Calculated properties

## clean (100) surface of TiN, reaction [C4H9O3P]H* + MoOCl4 → [C4H9O3P]MoOCl3* + HCl at a full inhibitor layer of butylphosphonic acid (bound by BuPO3H2 → PC4H10O3* + ½ H2; 5.6 per nm²), simulation cell cross-section 1.78 nm²
optB88-vdW//r2SCAN+rVV10 results
remark: not checked against measurements; from a constrained structure, not a true saddle; its electronic state is in doubt
transition-state energy (relative to the separated reactants): 5.07 eV

## a-SiO<sub>2</sub> (4.1 OH/nm²), reaction [C4H12NSi]* + Ru(acac)2(CO)2 → [C4H12NSi]Ru(acac)2(CO)* + CO (Ru(acac)2(CO)2 = bis(acetylacetonato)dicarbonylruthenium) at a full inhibitor layer of bis(dimethylamino)dimethylsilane (bound by SiMe2(NMe2)2 + H* → SiC4H12N* + C2H7N; 2.1 per nm²), less one molecule per cell,, simulation cell cross-section 1.45 nm²
HSE06-D3(BJ)//r2SCAN+rVV10 results
remark: not checked against measurements; one patch of a glass that a learned potential made; the reference layer relaxed to a lower form; the slab has a lower form
transition-state energy (relative to the separated reactants): 1.29 eV
activation barrier (from the adsorbed state): 2.47 eV
reaction energy (from the separated reactants to the adsorbed products): 0.30 eV
reaction energy (from the separated reactants to the separated products): 0.30 eV

## W (110), bare, reaction Ru(EtCp)(dmpd) → Ru(dmpd)* + EtCp* (Ru(EtCp)(dmpd) = (2,4-dimethylpentadienyl)(ethylcyclopentadienyl)ruthenium), simulation cell cross-section 1.13 nm²
optB88-vdW//r2SCAN+rVV10 results
remark: r2SCAN+rVV10 missed its lab check on barriers; a higher saddle may lie on the way; crowded by its periodic images; the saddle may be that of another motion
transition-state energy (relative to the separated reactants): -2.60 eV

## Ru (0001), bare, reaction Ru(tmm)(CO)3 → C7H5O3Ru* + H* (by C-H scission; Ru(tmm)(CO)3 = tricarbonyl(trimethylenemethane)ruthenium) at a full inhibitor layer of trimethylamine (bound by NMe3 → C3H8N* + ½ H2; 3.2 per nm²), less one molecule per cell,, simulation cell cross-section 1.57 nm²
r2SCAN+rVV10 results
remark: not checked against measurements; other bonds change too; the top may be a constrained point on the way into the layer
transition-state energy (relative to the separated reactants): -0.41 eV
shift of the transition-state energy by the inhibitor (inhibited less uninhibited surface, each at its best site): 3.22 eV

## a-Si<sub>3</sub>N<sub>4</sub> with an areal density of 4.3 per nm² for NH<sub>2</sub> and 4.3 per nm² for NH, reaction N-H* + Ru(C6H6)(chd) → N-Ru(C6H6)(chd·H)* (Ru(C6H6)(chd) = (benzene)(1,3-cyclohexadiene)ruthenium) at a full inhibitor layer of acetic acid (bound by AcOH + NH2* → C2H3O2* + NH3; 4.3 per nm²), less one molecule per cell,, simulation cell cross-section 1.16 nm²
rev-vdW-DF2//r2SCAN+rVV10 results
remark: not checked against measurements; a spectator ligand has slipped on or left its metal; its edge-sharing tetrahedra may be unusually reactive; one patch of a glass that a learned potential made; the slab has a lower form
transition-state energy (relative to the separated reactants): 1.34 eV
activation barrier (from the adsorbed state): 2.06 eV
shift of the transition-state energy by the inhibitor (inhibited less uninhibited surface, each at its best site): 0.39 eV
reaction energy (from the separated reactants to the adsorbed products): 0.54 eV

## amorphous AlOF, ligand transfer F* + AlCl(CH3)2 → CH3* + AlFCl(CH3), which hands CH3 to a top Al atom (originally bonded to 4 F and 2 O), 1.39 nm² cell
r2SCAN+rVV10 results
remark: this method missed its lab check on barriers; a higher saddle may lie on the way; a lower path may exist; one site of one small amorphous model; the barrier may be largely the molecule's release from another site; the starting site has a lower form
transition-state energy (relative to the separated reactants): 0.21 eV
reverse barrier (from the adsorbed products): 2.15 eV
overall barrier (largest rise from any state to a later one, desorption included): 2.28 eV

## Si(100)(2×1)-H, one H atop each dimer atom, etch step Cl(g) → Cl (on its neighbour Si), with none of the surface's bonds parted (the first reaction of Cl• near the Si-Si back bond of (*Si)2SiCl2; once the site has reacted with 1 HCl), 1.18 nm^2 surface supercell
HSE06-D3(BJ)//r2SCAN+rVV10 results
remark: this method missed its lab check on barriers; a barrierless path may exist; another bond may react more easily; its electronic state is in doubt; semilocal DFT tends to lower or remove radicals' barriers; the etchant has already bound at the start; the saddle may be that of another motion; without the halogen atom's spin-orbit coupling
transition-state energy (relative to the separated reactants): -1.07 eV

## a-HfO<sub>2</sub> (6.7 OH/nm²), reaction Ru(tmm)(CO)3 → Ru(tmm)(CO)2* + CO (Ru(tmm)(CO)3 = tricarbonyl(trimethylenemethane)ruthenium) at a full inhibitor layer of 3-hexyne (bound by hexyne + H* → C6H11*; 2.5 per nm²), less one molecule per cell,, simulation cell cross-section 1.19 nm²
ωB97M-V//r2SCAN+rVV10 results
remark: not checked against measurements; one patch of a glass that a learned potential made
transition-state energy (relative to the separated reactants): 0.92 eV
activation barrier (from the adsorbed state): 1.80 eV
shift of the transition-state energy by the inhibitor (inhibited less uninhibited surface, each at its best site): 0.21 eV
reaction energy (from the separated reactants to the adsorbed products): 0.75 eV
reaction energy (from the separated reactants to the separated products): 0.83 eV

## amorphous MoO3 with 4.1 OH per nm² (a model of molybdenum's native oxide), reaction Mo(NtBu)2(NMe2)2 → Mo(NtBu)2(NMe2)* + NMe2* (Mo(NtBu)2(NMe2)2 = bis(tert-butylimido)bis(dimethylamido)molybdenum), 1.46 nm² cell
r2SCAN+rVV10 results
remark: this method missed its lab check on barriers; from a constrained structure, not a true saddle; one patch of a glass that a learned potential made
transition-state energy (relative to the separated reactants): -0.82 eV

## amorphous TiO2 with 4.1 OH per nm², reaction O-[C6H11]* + MoCl5 → O-MoCl4* + [C6H11]Cl at a full inhibitor layer of 3-hexyne (bound by hexyne + H* → C6H11*; 2.7 per nm²), 1.46 nm² cell
optB88-vdW//r2SCAN+rVV10 results
remark: not checked against measurements; an unconfirmed saddle; one patch of a glass that a learned potential made
transition-state energy (relative to the separated reactants): 0.23 eV
activation barrier (from the adsorbed state): 1.24 eV

## bare Mo(110), reaction [C4H9S]* + Mo(NtBu)2(NMe2)2 → NMe2* + [C4H9S]Mo(NtBu)2(NMe2) (Mo(NtBu)2(NMe2)2 = bis(tert-butylimido)bis(dimethylamido)molybdenum) at a full inhibitor layer of butanethiol (bound by BuSH → C4H9S* + ½ H2; 5.9 per nm²), 1.54 nm² cell
r2SCAN+rVV10 results
remark: not checked against measurements; a surface atom is drawn up, over an unknown barrier; an inhibitor lifts off the surface, over an unknown barrier; from a constrained structure, not a true saddle
transition-state energy (relative to the separated reactants): 7.85 eV
activation barrier (from the adsorbed state): 8.52 eV

## a-Al<sub>2</sub>O<sub>3</sub> (7.2 OH/nm²), reaction [C5H7O2]* + AlMe2(OiPr) → Me* + [C5H7O2]AlMe(OiPr)* (AlMe2(OiPr) = isopropoxodimethylaluminium) at a full inhibitor layer of acetylacetone (enol) (bound by Hacac + OH* → C5H7O2* + H2O; 3.6 per nm²), simulation cell cross-section 1.11 nm²
HSE06-D3(BJ)//r2SCAN+rVV10 results
remark: not checked against measurements; a higher saddle may lie on the way; an unconfirmed saddle; one patch of a glass that a learned potential made; the slab has a lower form
transition-state energy (relative to the separated reactants): 0.79 eV
activation barrier (from the adsorbed state): 2.37 eV